We ran PBEsol on Mg2Cd4S5Te (space group Cm) and found that its orientationally averaged effective hole mass (harmonic average) is 0.441 m_0.

We ran PBEsol on In_Nb^0 in a sheet of InNbO3 (indium niobium oxide) (30-atom supercell) (remark: doubtful: differences from other cells or methods may come from unequal k-meshes, smearings or other settings) and found that its maximum atom-resolved spin moment is 0.106 μB.

When In3Bi3Te2Se4 (space group P1) is calculated with MACE-MPA-0 (machine-learned potential), the speed of sound (shear waves, polycrystal) is 1.270 km/s and the Debye temperature ΘD from the average sound velocity is 132.8 K.

We ran r2SCAN on monoclinic Fe-Co compound FeCo2(0 0 1) (space group C2/m) (slab thickness = 15.8 Å) and found that its computed band gap is 0.0 eV.